{"compound": "Ti3ZrO8", "space_group": "P-42m", "method": "PBE", "volume [Å³/atom]": 10.5}
{"compound": "W2Mo", "space_group": "#164", "method": "r2SCAN", "volume [Å³/atom]": 15.8}